Computed values

formula & symmetry & theory & C11 [GPa] & C12 [GPa] & C13 [GPa] & C22 [GPa] & C23 [GPa] & C33 [GPa] \\
\hline
Yb2Au & Pnma & r2SCAN & 61.6 & 42.4 & 33.6 & 60.4 & 46.5 & 83.2 \\